First-principles data

Formula	Symmetry	Case	Method	Remark	Result
wet-etch step in which H$_{2}$O$_{2}$ cleaves the In-N bond of InF$_{2}$(H$_{2}$O)-NHIn(OH)$_{2}$(H$_{2}$O), a cluster representing InN, in water without breaking its own O-O bond	-	pathway with the entering group first bound to the metal, at 1 M etchant with 3 more explicit waters	ωB97M-V/SMD//B3LYP-D4	this method missed its lab check; the metal has fewer neighbors than in many solids, so may react far more easily than its film; the metal may hold too few waters; ωB97M-V's barriers on metals are below measured ones; forms with a further bridge, which can be much lower, were left out	Δ‡G at 25 °C (greatest increase from the reactants or any preceding local minimum) 71.2 kJ/mol; log10(k$_{Eyring}$/s⁻¹) per bond at 25 °C with 1 mol/L etchant 0.3
amorphous oxide with a metal composition of In:Ga:Zn = 1:1:2	-	In atom (bonded to 5 O; 3.78 Å from the defect) at an O vacancy holding two H (charge 0; as two H on metals; the missing O was bonded to 1 Ga and 2 Zn; nearest metals Ga at 1.9 Å, Zn at 1.9 Å, Zn at 2.1 Å, Zn at 3.1 Å and Ga at 3.3 Å)	r²SCAN	not checked against measurements; a learned potential made the glass; with the core hole its sign may differ	In 1s BE shift (initial state only) vs. mean In BE of the defect-free film 0.25 eV; initial-state indium 1s core-electron binding energy minus that of the same atom without the defect -0.05 eV
the aqueous cleavage of the Cd-Se bond of Cd(OH)(H2O)2-SeH (a cluster model of CdSe) by HF	-	3 further explicit waters, etchant at 1 mol/L, an alternative to the lowest path found, direct path with no adduct	r2SCAN-D4/SMD//B3LYP-D4	this method missed its lab check; the metal has fewer neighbors than in many solids, so may react far more easily than its film; the metal may hold too few waters; ωB97M-V's barriers on metals are below measured ones	Δ‡G at 25 °C (greatest increase from the reactants or any preceding local minimum) 61.8 kJ/mol
bare p(2×2) buckled-dimer (100) surface of germanium modified by adding 9.4 fluorine atoms per square nanometer	-	recoil ejection of F from the surface, topmost F, bonded to 1 surface Ge atom, initial velocity along the outward normal, 1.28 nm² supercell, T = 0 K	r2SCAN molecular dynamics	this method missed its lab check on differences between elements' cohesive energies	threshold recoil energy E$_{th}$ 5.32 eV; ratio of threshold recoil energy to frozen-atom removal energy 1.07
gaseous InF3(OMe2)	-	name: (dimethyl ether)trifluoroindium	binary-encounter-Bethe (BEB) theory on G0W0 levels//ωB97X-D3(BJ)	this method missed its lab check	σ$_{max}$ (total electron-impact ionization) 14.7 Å²
amorphous In-Ga-Zn oxide (In:Ga:Zn = 2:1:3)	-	hydroxyl's O at interstitial H (charge +1)	LAK with a full core hole on r2SCAN geometries	such values missed their lab check; a learned potential made the glass; some sites include a lasting rearrangement of the glass	O K-edge onset shift relative to the same atom without the defect, averaged over 29 sites 1.87 eV; defect-induced shift of the O K-edge XAS onset for the same atom (lowest of 29 sites) 1.15 eV; O K-edge XANES onset shift vs. the same atom without the defect (max of 29 sites) 2.64 eV; O K-edge onset shift std. dev. (1σ, 29 sites) 0.34 eV; O K-edge onset shift relative to the same atom without the defect, averaged over the 8 sites bonded to 2 In and 1 Zn 1.83 eV; mean O K-edge threshold shift with respect to the defect-free structure at the same site, 3 sites bonded to 3 In 2.20 eV
monoclinic ZrO$_{2}$	P2$_{1}$/c	Zr-site Hf complexed with the O self-interstitial, in the q = -2 charge state	r²SCAN	-	Bader charge of one Zr atom 2.3 Å from the defect center 2.63 e; Bader charge of one O atom 2.9 Å from the defect center -1.29 e; Bader charge of one O atom 3.1 Å from the defect center -1.27 e; Bader charge of one O atom 3.2 Å from the defect center -1.36 e; Bader charge of one O atom 3.3 Å from the defect center -1.35 e; Bader charge of one O atom 3.5 Å from the defect center -1.36 e
baddeleyite-type HfO$_{2}$	-	Hf-site Ba complexed with F in an interstitial position, charge -3, on the O site with 3 Hf at 2.04 to 2.14 Å, atom: O with 3 Hf at 1.97 to 2.81 Å, 2 O at 2.36 to 2.54 Å, 1 F at 2.47 Å and 1 Ba at 2.51 Å, part of the defect	r2SCAN ΔSCF	such values missed their lab check	O 1s binding energy minus its site-averaged value in the defect-free lattice -1.79 eV; initial-state O 1s binding-energy shift with respect to the O site average in the pristine crystal -1.70 eV; ΔE$_{B}$(O 1s) due to final-state effects (vs. site-averaged O in the pristine host) -0.09 eV
Aurivillius-phase SrBi$_{2}$Ta$_{2}$O$_{9}$	Cmc2$_{1}$	Bi-site Cu, Δμ$_{i}$ = 0 for all elements, relative to the elemental phases	HSE	not checked against measurements	defect formation energy at the valence band maximum (q = -2) 7.11 eV
reaction SiH$_{2}$I$_{2}$* → SiHI$_{2}$* + H* on Ni-terminated δ-Ni$_{2}$Si(100) (axes b < a < c) precovered with 13.4 Si per nm²	-	surface cell area 1.05 nm²	rev-vdW-DF2	this method missed its lab check on clean surfaces' barriers; the surface itself rearranges; it binds differently on the clean surface	change in apparent activation energy relative to the clean surface, both measured from the gas phase 2.23 eV
gaseous GeF3I	-	name: trifluoroiodogermane	binary-encounter-Bethe (BEB) theory on G0W0 levels//ωB97X-D3(BJ)	not checked against measurements	total electron-impact ionization cross section at 12 eV 0.173 Å²; total electron-impact ionization cross section at 15 eV 1.08 Å²; total electron-impact ionization cross section at 20 eV 3.12 Å²; total electron-impact ionization cross section at 30 eV 6.46 Å²; total electron-impact ionization cross section at 50 eV 9.38 Å²; total electron-impact ionization cross section at 70 eV 10.2 Å²
H-covered In0.5Ga0.5P(001)-2×2	-	band of the antisymmetric P-H stretch of PH2 bonded to P (one mode per cell) at the reacting site after the step PH3(g) + H* → PH2* + H2(g) (at a surface P atom; with one H on each dimer), 1.3 nm² cell	GGA-PBEsol	not checked against measurements; the product may have lower forms	IR intensity per cell with the field normal to the surface 1.1 km/mol
amorphous As2Se3	-	one triplet O2 molecule, at one cell's lowest site, centred 3.28 Å from the nearest atom of the undisturbed glass, closest contact O to Se 3.31 Å	r2SCAN on r2SCAN+rVV10 geometries	not checked against measurements; a learned potential made the glass; the search can miss sites where the gas takes an electron or reacts	ΔE$_{sol}$ (free gas → dissolved state, negative if exothermic) -0.02 eV
Ta-terminated (0001) face of θ-TaN	-	ordered monolayer of the thiol C8H18S (R-SH → RS* + ½ H2, R = octyl)	BEEF-vdW on rev-vdW-DF2 geometries	this kind of calculation missed its lab check	grafting density σ with minimum energy per molecule (σ = 3.84, 4.48 or 5.38) 3.84 molecules/nm²
gas-phase dissociation SeMe(NEt2)⁺ → Se(NEt2) + CH3⁺	-	-	ωB97M-V//ωB97X-D3(BJ)	not checked against measurements; the ion is at best metastable	dissociation energy (T = 0 K) 4.79 eV
In-Ga-O in the amorphous phase (In:Ga at. ratio 2:1)	-	O atom (neighbours In at 2.08 Å (which has 6 O), In at 2.11 Å (6 O), In at 2.13 Å (5 O); 2.84 Å from the defect) at an O vacancy holding one H (charge -1; as H on metal; the missing O was bonded to 2 In and 1 Ga; nearest metals In at 1.9 Å, In at 2.0 Å, Ga at 2.8 Å, In at 3.4 Å and In at 3.4 Å)	r²SCAN	not checked against measurements; a learned potential made the glass; it may ionize in a larger cell; metals trap two of the electrons, and in HSE06 such forms are almost never as stable as charge +1; includes a lasting rearrangement of the glass; without the cell's charged background, about 0.2 eV higher per unit of positive charge; with the core hole its sign may differ	O 1s BE shift (initial state only) vs. mean O BE of the defect-free film -0.61 eV; initial-state oxygen 1s core-electron binding energy minus that of the same atom without the defect -0.97 eV
SiH$_{3}$SiH$_{2}$SiH$_{2}$/CoSi(100) adsorption system (Co/Si-terminated, 3.4 CO/nm² preadsorbed)	-	surface cell area 1.17 nm²	optB88-vdW//rev-vdW-DF2	the same calculation in rev-vdW-DF2 missed its lab check on clean surfaces; an adsorbate has partly split	E$_{form}$ using SiH$_{4}$ gas and H$_{2}$ gas as references -2.42 eV
α-quartz GeO$_{2}$	-	O-site N complexed with Ge-site Y, charge state +1, total spin 1/2, approximate point group C1	HSE	a lower, rearranged state exists	N↑ − N↓ summed over all Ge atoms 0.00 electrons; N↑ − N↓ summed over all N atoms 0.69 electrons; N↑ − N↓ summed over all O atoms 0.31 electrons; N↑ − N↓ summed over all Y atoms 0.01 electrons
NbN	P$\bar{6}$m2	vacancy-mediated migration of Ge, Nb-substitutional, in a pair with V_Nb, rich limits at Δμ$_{i}$ = 0 or zero vacancy formation energy, whichever is reached first, without other compounds	RPBE on r2SCAN geometries	the same calculation in r2SCAN missed its lab check; diffusion in real samples may be far faster	activation energy of diffusion with equilibrium vacancies, Nb-rich 5.08 eV; activation energy of diffusion with equilibrium vacancies, N-rich 3.17 eV
gas-phase reaction LaCp2I → LaCp2 + I	-	-	a collision-limit estimate on CCSD(T)//PBE0-D3(BJ)	not checked against measurements; a large T1 diagnostic	log₁₀ of the upper-bound high-pressure-limit rate coefficient in s⁻¹ at 200 °C -27.7; log₁₀ of the upper-bound high-pressure-limit rate coefficient in s⁻¹ at 300 °C -19.9; log₁₀ of the upper-bound high-pressure-limit rate coefficient in s⁻¹ at 400 °C -14.4
In$_{0.25}$Ga$_{0.75}$N(0001) surface with hydrogen adatoms	-	reaction H* + H* → H2(g) (recombinative desorption) at two neighbouring top atoms (Ga-H and Ga-H), 75% H coverage of the top-layer atoms, lateral cell area 1.11 nm²	rev-vdW-DF2//r2SCAN+rVV10	r2SCAN+rVV10 missed its lab check on barriers; one random arrangement of the alloy	E$_{a}$ 2.24 eV; barrier for the back reaction of the adsorbed products 0.33 eV
2H-MoTe2	P63/mmc	Sn on Mo's site	r2SCAN+rVV10	-	Bader charge on Sn for defect charge state q = -1 0.85 e; Bader charge on Sn for defect charge state q = -2 0.83 e
dissociation of adsorbed HCHO to adsorbed HCO and H on Ru(0001) with 2.5 preadsorbed acetylacetonate ligands per nm²	-	1.59 nm² cell, acac: acetylacetonate	r2SCAN+rVV10//rev-vdW-DF2	the same calculation in rev-vdW-DF2 missed its lab check on clean surfaces' barriers	reaction barrier measured from the adsorbed reactant 0.47 eV
the gas-phase insertion InF3 + SiHCl → In(SiHClF)F2	-	-	ωB97X-D3(BJ)	-	q(In) (Hirshfeld, product) 0.69 e; q(Si) (Hirshfeld, product) 0.34 e
OH⁻/N(CH$_{3}$)$_{4}$⁺ etching of the Si-H bond of SiF$_{3}$-H in water	-	reactants plus 3 explicit H2O, preformed etchant complex conc. 1 M, associative mechanism	ωB97M-V/C-PCM//B3LYP-D4	this method missed its lab check	relative free energy ΔG of the adduct IM1 at 25 °C (separated reactants taken as zero) -96.7 kJ/mol; free energy of intermediate 2 (an adduct) with respect to the isolated reactants at 25 °C -60.2 kJ/mol; Gibbs energy of the third transition state relative to the separated reactants (Si-H breaks and 3 H transfers, 25 °C) 13.5 kJ/mol; Gibbs free energy of the product complex relative to the separated reactants at 25 °C -173.8 kJ/mol
CH$_{2}$NH$_{2}$* → CH$_{2}$* + NH$_{2}$* step on the ScSi(010) slab with Sc and Si in its terminating layer (bulk axis order c < a < b)	-	-	rev-vdW-DF2	not checked against measurements	surface reaction energy ΔE, each adsorbate in its own cell -0.59 eV
Si0.5Ge0.5(100), with OH on each dimer's Si and H on its Ge, on alternate sides of the row	-	band of the Ge-H stretch of GeH bonded to three Si (one mode per cell) at the reacting site after the step O-H* + SiMe3(NMe2) → O-SiMe3* + HNMe2, 1.2 nm² cell	rev-vdW-DF2	one random arrangement of the alloy; the product may have lower forms	d$_{avg}$ of the bonds involved in the stretching mode 1.551 Å
amorphous oxide with a metal composition of In:Ga:Zn = 2:3:1	-	In atom (bonded to 5 O at 2.08 to 2.20 Å), no defects, quench #4	HSE06 on r2SCAN geometries	such values missed their lab check, which had only other elements; a learned potential made the glass	¹¹⁵In quadrupole coupling C_Q (eQV_zz/h) -198 MHz
OH-terminated amorphous SiO$_{2}$ (4.1 OH nm⁻²)	-	Sn atom (in Br2Sn; bonded to 2 Br, and to 2 O of the surface) of the adsorbed product of the step O-H* + O-SnBr3* → (O)2SnBr2* + HBr (earlier: SnBr4 binds at O-H and loses Br as HBr), surface concentration Γ = 0.69 nm⁻²	r2SCAN on r2SCAN+rVV10 geometries	one small patch, and a learned potential made the glass; the surface is metastable, as it has a lower form; the product may have lower forms	Bader effective charge of tin in the ground state 2.09 e; q$_{Bader}$(Sn) with the core hole (hole charge included) 2.27 e; Bader electron gain ΔN of the adsorbate in response to core ionization (overestimates the transferred charge) 0.31
RuCp2 adsorbed on fluorinated wurtzite ZnO(0001), with 5.6 bridging F per nm²	-	associative (non-dissociative) adsorption at 0.92 nm⁻²	rev-vdW-DF2//r2SCAN+rVV10	not checked against measurements; the slab has an unscreened polarization field; a bond of the surface opens	binding energy to the surface (negative if bound) -0.99 eV
reaction in which H$_{2}$SO$_{5}$ in water oxidizes the germanium–silicon bond of the SiGe model cluster Ge(SiH$_{3}$)$_{2}$(OH)-SiH$_{3}$	-	concerted oxidation pathway, 3 extra explicit waters, 1 mol L⁻¹ pre-associated etchant	LC-ωPBE-D3(BJ)/SMD//B3LYP-D4	this method missed its lab check; the change with temperature is unreliable; ωB97M-V's barriers for Ge and SiGe are far above those from measured etch rates	log10 of the per-bond transition state theory rate in s⁻¹ at 80 °C with 1 M preformed etchant complex -2.6; log10 of the per-bond transition state theory rate in s⁻¹ at 130 °C with 1 M preformed etchant complex -1.9
amorphous SiO2 on amorphous InGaZnO4	-	O atom (bonded to 1 W at 1.81 Å, 1 Ga at 1.91 Å and 1 In at 2.34 Å; bonded to the added W; 6.3 Å into the amorphous InGaZnO4 from the other interface) at W on Ga's site with added H (charge +4; 6.8 Å into the amorphous InGaZnO4 from the interface) in a stack	HSE	one small model of the interface; includes a wider rearrangement of the stack; an unsure alignment	IAO partial charge on O in the ground state -0.67 e